Within ωB97M-V/SMD//B3LYP-D4, the wet-etch step in which aqueous H3O⁺ breaks the Si-F bond of Si(SiH3)3-F (a model cluster for silicon previously etched with a halogen) by acid hydrolysis (4 additional explicit water molecules, 1 M etchant, associative mechanism) (remark: this method missed its lab check; rough, as its top isn't a saddle; probably too high, as the hydronium must stay beside the bond) is found to have a largest free energy barrier at 25 °C measured from the reactants or any preceding minimum of 69.4 kJ/mol, a log10(k_Eyring/s⁻¹) per bond at 25 °C with 1 mol/L etchant of 0.6 and a log_10 of the per-bond second-order Eyring rate constant (M⁻¹ s⁻¹) at 25 °C in the dilute limit of 0.6.

An O atom (bonded to 2 In and 2 Zn; to 1 In and 2 Zn without the defect; 2.77 Å from the defect) at interstitial H (charge -1; as H on metal; nearest metals In at 1.9 Å, In at 2.0 Å, Zn at 2.7 Å, In at 2.9 Å and In at 3.5 Å) in amorphous In-Zn-O with In:Zn = 5:1 was studied in HSE06 on r2SCAN geometries (remark: such values missed their lab check; a learned potential made the glass; usually not the lowest form at this charge; includes a lasting rearrangement of the glass), where its nuclear quadrupole coupling constant C_Q of ¹⁷O equals -1.60 MHz.

Within r2SCAN+rVV10, t-phase Hf0.75Zr0.25O2 (space group P42/nmc) with 3.12 cation% Si (zero stress, one Hf23Zr8SiO64 special quasirandom structure (SQS)) (remark: the tetragonal cell is distorted, and is tetragonal only on average) is found to have an average AIM (Bader) charge of Si of 3.31 e, an average AIM (Bader) charge of Hf of 2.74 e, an average AIM (Bader) charge of Zr of 2.70 e and an average AIM (Bader) charge of O of -1.37 e.

a Si vacancy near the interface of Al2O3 on Si(001) (3.0 Å into the Si from interface 2, the lower (001) face of Si against Al2O3, at a site bonded to 4 Si) was studied in r²SCAN (remark: one site in one model; one charge is only metastable; a nearby site is lower; a lower state of another sort isn't counted; a broken-symmetry spin state; the same calculation in HSE06 missed its lab check), where its defect level (+1/0) above EV of silicon equals -0.09 eV.